Computed values

- 3R-MoSSe (space group R3m, rhombohedral): rev-vdW-DF2 V/N 19.4 Å3/atom